Relaxed structures from a DFT study of these cases:
- the reaction Al* + F* + NH3(g) → Al(NH2)* + HF(g) at the added Al atom (originally bonded to 5 F) on α-AlF3(01-12) with one added AlF3 unit
- the reaction Al(NH2)* + 2 F* → AlF2(NH2)(g) at the added Al atom (originally bonded to 5 F) on α-AlF3(01-12) with one added AlF3 unit
- the reaction Al* + 3 F* → AlF3(g) at the added Al atom (originally bonded to 5 F) on α-AlF3(01-12) with one added AlF3 unit
- the reaction Al* + 3 F* + NH3(g) → AlF2(NH2)(g) + HF(g) at the added Al atom (originally bonded to 5 F) on α-AlF3(01-12) with one added AlF3 unit
- the etch reaction AlF3(s) + NH3(g) → AlF2(NH2)(g) + HF(g) of bulk AlF3 (R-3c)
- the added Al atom (originally bonded to 5 F) carrying 1 NH2 (the surface has 1 F fewer) on α-AlF3(01-12) with one added AlF3 unit

They can include metastable forms and reference structures, such as a clean host or a free molecule. Learned potentials proposed many of the starting structures, and made any amorphous part.

A slab (Al49F146H2N), relaxed in r2SCAN+rVV10 with the first 56 atoms held:
198
Lattice="13.872 0 0 0.5614 13.8607 0 0 0 32.5" pbc="T T F"
F 6.68 0.451 6
F 13.616 0.451 6.001
F 3.353 3.916 6
F 10.285 3.914 6.001
F 6.958 7.379 6.001
F 13.898 7.383 6
F 3.633 10.847 6
F 10.57 10.849 6.001
F 1.965 0.369 7.363
F 8.901 0.369 7.363
F 3.991 1.794 7.396
F 10.927 1.794 7.397
F 5.574 3.834 7.363
F 12.509 3.834 7.362
F 0.663 5.26 7.395
F 7.6 5.259 7.396
F 2.246 7.3 7.363
F 9.181 7.299 7.362
F 4.272 8.725 7.396
F 11.207 8.725 7.395
F 5.854 10.765 7.363
F 12.791 10.765 7.363
F 0.944 12.19 7.396
F 7.88 12.19 7.396
Al 0.153 0.141 7.579
Al 7.089 0.141 7.579
Al 3.762 3.606 7.579
Al 10.697 3.606 7.58
Al 0.434 7.072 7.579
Al 7.37 7.071 7.579
Al 4.042 10.536 7.579
Al 10.978 10.537 7.579
Al 3.605 0.18 7.966
Al 10.541 0.18 7.967
Al 0.277 3.646 7.966
Al 7.214 3.645 7.967
Al 3.886 7.111 7.966
Al 10.822 7.111 7.965
Al 0.559 10.576 7.966
Al 7.494 10.576 7.966
F 6.93 1.913 8.076
F 13.866 1.913 8.076
F 2.002 3.298 8.083
F 8.938 3.297 8.086
F 3.603 5.378 8.076
F 10.539 5.378 8.075
F 5.611 6.763 8.085
F 12.546 6.763 8.082
F 7.211 8.843 8.075
F 14.147 8.843 8.077
F 2.283 10.227 8.084
F 9.219 10.228 8.083
F 3.883 12.308 8.076
F 10.819 12.308 8.077
F 5.891 13.693 8.084
F 12.827 13.693 8.084
F 11.034 3.351 9.423
F 0.809 6.837 9.409
F 7.742 6.805 9.427
F 4.418 10.25 9.418
F 11.35 10.272 9.428
F 8.043 13.733 9.423
F 4.088 3.347 9.459
F 1.08 13.778 9.467
F 3.298 0.618 9.605
F 10.253 0.605 9.622
F 13.897 4.03 9.612
F 6.956 4.063 9.625
F 3.562 7.528 9.613
F 10.498 7.538 9.612
F 7.182 10.993 9.619
F 14.119 10.961 9.624
F 4.569 12.383 10.83
F 5.481 0.59 10.851
F 7.657 2.007 10.909
F 4.264 5.463 10.88
F 11.2 5.49 10.891
F 5.722 7.515 10.87
F 12.654 7.581 10.888
F 0.944 8.932 10.947
F 7.869 8.94 10.9
F 2.405 10.966 10.891
F 9.34 10.998 10.893
F 11.502 12.411 10.886
F 12.411 0.607 10.95
F 9.076 4.091 10.988
Al 7.227 0.272 11.143
F 0.693 2.02 11.068
F 2.127 4.053 11.097
Al 0.532 7.211 11.132
Al 7.468 7.196 11.145
Al 4.157 10.654 11.132
Al 11.095 10.678 11.147
Al 0.291 0.254 11.235
Al 3.909 3.72 11.215
Al 10.814 3.74 11.154
Al 3.765 0.253 11.307
Al 4.007 7.187 11.344
Al 10.941 7.224 11.345
Al 10.691 0.283 11.362
Al 7.36 3.733 11.385
Al 0.373 3.768 11.352
Al 0.689 10.661 11.375
Al 7.627 10.671 11.357
F 12.509 3.364 11.49
F 13.951 5.537 11.463
F 3.518 2.001 11.645
F 10.403 2.044 11.629
F 5.639 3.345 11.55
F 7.08 5.498 11.626
F 2.248 6.863 11.597
F 9.187 6.887 11.611
F 3.77 8.957 11.612
F 10.679 8.985 11.616
F 5.873 10.345 11.618
F 12.803 10.336 11.628
F 7.382 12.435 11.621
F 14.313 12.397 11.603
F 2.594 13.762 11.59
F 9.496 13.796 11.614
F 6.908 0.732 12.892
F 3.865 4.185 12.946
F 10.706 4.203 12.936
F 14.095 7.514 12.928
F 7.138 7.648 12.886
F 3.849 11.131 12.873
F 10.799 11.151 12.891
F 0.047 0.531 12.982
F 4.798 13.74 12.994
F 7.688 3.483 13.131
F 0.357 3.872 13.116
F 4.396 6.922 13.057
F 11.321 6.961 13.063
F 1.057 10.374 13.108
F 8.009 10.395 13.084
F 11.614 13.858 13.079
F 2.22 0.633 14.27
F 4.344 2.037 14.298
F 2.337 7.493 14.345
F 9.07 0.631 14.438
F 11.25 2.159 14.379
F 9.276 7.59 14.37
F 4.524 9.037 14.384
F 11.448 9.088 14.404
F 5.992 11.009 14.431
F 8.153 12.528 14.422
Al 7.332 0.404 14.537
F 2.227 3.424 14.468
F 7.846 5.601 14.495
Al 7.537 7.333 14.539
Al 4.255 10.771 14.514
Al 11.186 10.827 14.545
F 12.938 11.015 14.518
F 1.293 12.472 14.484
Al 10.933 3.874 14.624
Al 0.612 7.323 14.604
Al 3.934 0.339 14.732
F 13.932 2.11 14.75
Al 3.981 3.778 14.704
F 5.734 4.055 14.676
Al 0.463 0.363 14.763
Al 10.855 0.403 14.901
Al 0.543 3.789 14.911
Al 4.102 7.274 14.88
Al 11.02 7.356 14.886
Al 7.761 10.776 14.922
Al 7.495 3.842 15.012
F 0.866 5.585 14.99
Al 0.847 10.781 14.96
F 12.598 0.02 15.092
F 5.686 0.057 15.12
F 9.305 3.51 15.102
F 12.628 4.119 15.149
F 3.747 5.504 15.096
F 10.699 5.562 15.085
F 5.907 7.002 15.11
F 12.818 7.05 15.103
F 2.655 10.442 15.131
F 9.556 10.482 15.112
F 4.139 12.449 15.124
F 7.198 2.022 15.196
F 0.532 8.967 15.186
F 7.425 8.979 15.152
F 11.043 12.465 15.158
F 3.555 0.827 16.398
F 3.603 3.252 16.397
F 3.754 7.738 16.441
F 10.586 0.885 16.477
F 10.716 7.755 16.473
F 7.462 11.21 16.499
N 0.998 0.669 16.619
F 1.062 3.404 16.59
F 7.386 4.234 16.622
F 0.611 11.172 16.565
Al 2.319 2.065 17.027
H 0.143 0.877 17.135
H 1.895 13.672 17.058
F 2.485 2.154 18.653

A slab (Al49F146H2N), relaxed in r2SCAN+rVV10 with the first 56 atoms held:
198
Lattice="13.872 0 0 0.5614 13.8607 0 0 0 32.5" pbc="T T F"
F 6.68 0.451 6
F 13.616 0.451 6.001
F 3.353 3.916 6
F 10.285 3.914 6.001
F 6.958 7.379 6.001
F 13.898 7.383 6
F 3.633 10.847 6
F 10.57 10.849 6.001
F 1.965 0.369 7.363
F 8.901 0.369 7.363
F 3.991 1.794 7.396
F 10.927 1.794 7.397
F 5.574 3.834 7.363
F 12.509 3.834 7.362
F 0.663 5.26 7.395
F 7.6 5.259 7.396
F 2.246 7.3 7.363
F 9.181 7.299 7.362
F 4.272 8.725 7.396
F 11.207 8.725 7.395
F 5.854 10.765 7.363
F 12.791 10.765 7.363
F 0.944 12.19 7.396
F 7.88 12.19 7.396
Al 0.153 0.141 7.579
Al 7.089 0.141 7.579
Al 3.762 3.606 7.579
Al 10.697 3.606 7.58
Al 0.434 7.072 7.579
Al 7.37 7.071 7.579
Al 4.042 10.536 7.579
Al 10.978 10.537 7.579
Al 3.605 0.18 7.966
Al 10.541 0.18 7.967
Al 0.277 3.646 7.966
Al 7.214 3.645 7.967
Al 3.886 7.111 7.966
Al 10.822 7.111 7.965
Al 0.559 10.576 7.966
Al 7.494 10.576 7.966
F 6.93 1.913 8.076
F 13.866 1.913 8.076
F 2.002 3.298 8.083
F 8.938 3.297 8.086
F 3.603 5.378 8.076
F 10.539 5.378 8.075
F 5.611 6.763 8.085
F 12.546 6.763 8.082
F 7.211 8.843 8.075
F 14.147 8.843 8.077
F 2.283 10.227 8.084
F 9.219 10.228 8.083
F 3.883 12.308 8.076
F 10.819 12.308 8.077
F 5.891 13.693 8.084
F 12.827 13.693 8.084
F 11.045 3.355 9.43
F 0.813 6.846 9.405
F 7.743 6.805 9.426
F 4.416 10.25 9.417
F 11.349 10.277 9.431
F 8.043 13.733 9.422
F 4.097 3.349 9.462
F 1.08 13.784 9.461
F 3.29 0.617 9.603
F 10.25 0.605 9.624
F 13.874 4.007 9.613
F 6.945 4.064 9.624
F 3.562 7.526 9.612
F 10.498 7.539 9.611
F 14.117 10.95 9.624
F 7.18 10.994 9.618
F 5.475 0.587 10.841
F 4.563 12.383 10.83
F 12.405 0.618 10.941
F 7.648 2.01 10.904
F 4.266 5.462 10.895
F 11.201 5.496 10.899
F 5.723 7.517 10.865
F 12.653 7.592 10.884
F 7.868 8.943 10.899
F 2.402 10.968 10.89
F 9.337 11.002 10.893
F 11.5 12.418 10.895
F 9.076 4.092 10.963
F 0.946 8.935 10.969
Al 7.221 0.275 11.139
F 0.682 2.021 11.101
F 2.123 4.052 11.051
Al 0.531 7.213 11.128
Al 7.469 7.199 11.143
Al 4.153 10.654 11.131
Al 0.282 0.253 11.224
Al 3.903 3.719 11.223
Al 10.814 3.747 11.16
Al 11.092 10.684 11.15
Al 3.759 0.252 11.303
Al 4.007 7.188 11.34
Al 10.941 7.231 11.345
Al 10.689 0.29 11.369
Al 7.362 3.737 11.38
Al 0.377 3.777 11.352
F 13.94 5.542 11.431
Al 0.686 10.665 11.38
Al 7.624 10.673 11.357
F 12.51 3.385 11.54
F 3.515 1.996 11.639
F 10.404 2.051 11.631
F 5.639 3.36 11.576
F 7.086 5.501 11.627
F 2.247 6.861 11.593
F 9.188 6.892 11.611
F 3.766 8.958 11.607
F 10.675 8.991 11.616
F 5.869 10.347 11.617
F 12.8 10.339 11.634
F 7.38 12.437 11.619
F 14.299 12.4 11.576
F 2.584 13.762 11.586
F 9.493 13.805 11.619
F 6.886 0.736 12.882
F 10.662 4.213 12.943
F 14.09 7.487 12.923
F 7.14 7.65 12.886
F 3.842 11.125 12.874
F 10.788 11.161 12.892
F 13.882 0.48 12.976
F 3.795 4.155 12.952
F 4.404 6.942 13.05
F 4.79 13.74 12.99
F 11.066 0.016 13.091
F 7.738 3.491 13.118
F 0.437 3.935 13.112
F 11.319 6.971 13.065
F 1.062 10.43 13.119
F 8 10.395 13.084
F 2.194 0.626 14.229
F 4.338 2.027 14.317
F 2.334 7.506 14.337
F 9.05 0.63 14.407
F 11.217 2.179 14.394
F 9.278 7.608 14.373
F 4.506 9.044 14.404
F 11.451 9.105 14.402
F 5.978 11.004 14.436
F 8.133 12.53 14.409
Al 7.313 0.404 14.524
F 5.747 4.08 14.536
F 7.857 5.614 14.529
Al 7.539 7.346 14.54
Al 4.237 10.777 14.52
Al 11.185 10.845 14.546
F 12.933 11.044 14.492
F 2.229 3.398 14.559
Al 10.907 3.895 14.631
Al 0.61 7.316 14.599
F 1.265 12.507 14.617
Al 3.907 0.333 14.725
Al 0.437 0.401 14.734
F 13.912 2.136 14.659
Al 3.996 3.775 14.737
Al 10.837 0.424 14.918
Al 0.534 3.799 14.913
Al 4.1 7.285 14.867
Al 11.024 7.374 14.886
Al 7.753 10.785 14.921
Al 7.475 3.848 14.981
F 3.745 5.528 15.045
F 0.878 5.592 15.03
Al 0.824 10.782 14.989
F 5.668 0.06 15.124
F 12.618 4.141 15.107
F 10.686 5.582 15.096
F 5.907 7.016 15.107
F 12.816 7.043 15.098
F 0.513 8.962 15.143
F 2.636 10.455 15.143
F 9.552 10.502 15.112
F 4.125 12.451 15.113
F 12.6 0.092 15.163
F 7.178 2.027 15.17
F 9.282 3.542 15.151
F 7.425 8.988 15.159
F 11.049 12.484 15.161
F 1.062 0.829 16.389
F 3.494 0.807 16.386
F 3.754 7.692 16.449
F 10.489 0.907 16.475
F 10.731 7.786 16.473
F 7.455 11.226 16.497
N 3.728 3.342 16.622
F 0.99 3.381 16.603
F 7.228 4.189 16.595
F 0.521 11.051 16.599
Al 2.29 2.072 17.025
H 4.578 2.99 17.062
H 3.55 4.215 17.119
F 2.192 1.894 18.649

A slab (Al49F146H2N), relaxed in r2SCAN+rVV10 with the first 56 atoms held:
198
Lattice="13.872 0 0 0.5614 13.8607 0 0 0 32.5" pbc="T T F"
F 6.68 0.451 6
F 13.616 0.451 6.001
F 3.353 3.916 6
F 10.285 3.914 6.001
F 6.958 7.379 6.001
F 13.898 7.383 6
F 3.633 10.847 6
F 10.57 10.849 6.001
F 1.965 0.369 7.363
F 8.901 0.369 7.363
F 3.991 1.794 7.396
F 10.927 1.794 7.397
F 5.574 3.834 7.363
F 12.509 3.834 7.362
F 0.663 5.26 7.395
F 7.6 5.259 7.396
F 2.246 7.3 7.363
F 9.181 7.299 7.362
F 4.272 8.725 7.396
F 11.207 8.725 7.395
F 5.854 10.765 7.363
F 12.791 10.765 7.363
F 0.944 12.19 7.396
F 7.88 12.19 7.396
Al 0.153 0.141 7.579
Al 7.089 0.141 7.579
Al 3.762 3.606 7.579
Al 10.697 3.606 7.58
Al 0.434 7.072 7.579
Al 7.37 7.071 7.579
Al 4.042 10.536 7.579
Al 10.978 10.537 7.579
Al 3.605 0.18 7.966
Al 10.541 0.18 7.967
Al 0.277 3.646 7.966
Al 7.214 3.645 7.967
Al 3.886 7.111 7.966
Al 10.822 7.111 7.965
Al 0.559 10.576 7.966
Al 7.494 10.576 7.966
F 6.93 1.913 8.076
F 13.866 1.913 8.076
F 2.002 3.298 8.083
F 8.938 3.297 8.086
F 3.603 5.378 8.076
F 10.539 5.378 8.075
F 5.611 6.763 8.085
F 12.546 6.763 8.082
F 7.211 8.843 8.075
F 14.147 8.843 8.077
F 2.283 10.227 8.084
F 9.219 10.228 8.083
F 3.883 12.308 8.076
F 10.819 12.308 8.077
F 5.891 13.693 8.084
F 12.827 13.693 8.084
F 4.146 3.333 9.417
F 0.808 6.823 9.42
F 7.744 6.81 9.425
F 4.42 10.269 9.429
F 11.349 10.272 9.43
F 7.993 13.74 9.419
F 1.063 13.754 9.434
F 11.056 3.369 9.473
F 3.348 0.608 9.617
F 10.272 0.623 9.607
F 13.816 4.038 9.606
F 6.917 4.076 9.617
F 3.564 7.531 9.615
F 10.511 7.519 9.62
F 14.125 10.947 9.626
F 7.185 11.001 9.618
F 2.13 4.063 10.825
F 7.596 2.022 10.885
F 4.269 5.472 10.885
F 5.724 7.528 10.869
F 12.665 7.557 10.897
F 7.879 8.952 10.885
F 2.414 10.969 10.896
F 9.345 11.006 10.904
F 4.606 12.397 10.901
F 11.508 12.406 10.879
F 5.468 0.619 10.967
F 12.4 0.588 11.025
F 0.681 2.004 10.967
F 9.067 4.076 10.962
F 11.208 5.483 10.956
F 0.953 8.924 10.958
Al 7.21 0.278 11.144
Al 3.871 3.731 11.13
Al 0.539 7.195 11.144
Al 7.476 7.213 11.141
Al 0.301 0.237 11.179
Al 10.822 3.741 11.241
Al 4.166 10.665 11.15
Al 11.1 10.674 11.152
Al 10.658 0.275 11.332
Al 0.417 3.753 11.318
Al 4.014 7.2 11.347
Al 3.753 0.267 11.368
Al 7.343 3.754 11.355
Al 10.946 7.218 11.363
Al 0.697 10.653 11.38
Al 7.629 10.68 11.356
F 13.993 5.511 11.528
F 2.596 13.729 11.518
F 9.47 13.774 11.497
F 3.471 2.035 11.616
F 10.409 2.025 11.622
F 5.583 3.418 11.599
F 12.561 3.399 11.642
F 7.079 5.519 11.614
F 2.261 6.86 11.606
F 9.187 6.899 11.62
F 3.773 8.961 11.624
F 10.685 8.985 11.614
F 5.88 10.334 11.622
F 12.809 10.329 11.63
F 7.362 12.44 11.627
F 14.304 12.391 11.579
F 0.215 0.512 12.911
F 7.069 0.739 12.92
F 3.557 4.183 12.879
F 14.107 7.526 12.929
F 7.138 7.689 12.877
F 3.85 11.128 12.892
F 10.812 11.149 12.907
F 0.917 3.757 13.026
F 10.586 4.133 12.997
F 4.075 0.024 13.112
F 7.672 3.488 13.075
F 4.403 6.915 13.069
F 11.331 6.992 13.078
F 1.075 10.415 13.116
F 8.015 10.399 13.079
F 11.304 13.807 13.074
F 11.141 2.062 14.325
F 5.685 4.122 14.437
F 12.701 4.271 14.401
F 7.832 5.638 14.429
F 2.359 7.495 14.365
F 9.282 7.63 14.393
F 4.53 9.058 14.405
F 11.468 9.089 14.439
F 5.997 11.029 14.43
F 8.203 12.547 14.373
F 4.253 2.14 14.471
F 13.874 2.135 14.522
Al 3.949 3.864 14.532
Al 7.548 7.372 14.526
Al 4.253 10.8 14.541
F 12.946 11.025 14.482
Al 7.325 0.408 14.599
F 2.12 0.7 14.618
Al 0.62 7.325 14.601
Al 11.204 10.82 14.561
F 1.317 12.494 14.6
F 13.109 13.738 14.637
Al 0.38 0.373 14.694
Al 0.517 3.809 14.81
Al 10.951 3.847 14.767
Al 10.869 0.354 14.852
Al 7.454 3.88 14.901
F 0.9 5.592 14.94
Al 4.124 7.314 14.894
Al 11.032 7.349 14.901
Al 7.769 10.807 14.904
Al 3.879 0.384 14.98
F 9.068 0.615 14.973
F 9.206 3.523 15.042
Al 0.847 10.78 14.986
F 5.691 0.04 15.08
F 7.11 2.07 15.12
F 2.294 3.519 15.111
F 3.8 5.505 15.137
F 10.682 5.597 15.078
F 5.922 7.034 15.115
F 12.839 7.048 15.13
F 9.566 10.497 15.108
F 0.538 8.967 15.163
F 7.424 9.015 15.156
F 2.648 10.436 15.151
F 4.124 12.442 15.16
F 11.073 12.456 15.253
F 0.052 0.802 16.441
F 11.348 0.864 16.502
F 14 3.422 16.515
F 7.192 4.271 16.501
F 3.779 7.728 16.468
F 10.744 7.757 16.495
F 7.498 11.288 16.475
F 3.742 0.786 16.587
N 11.43 3.433 16.605
F 0.512 11.096 16.584
Al 12.737 2.074 17.03
H 10.575 3.18 17.098
H 11.73 4.293 17.062
F 12.848 1.957 18.659
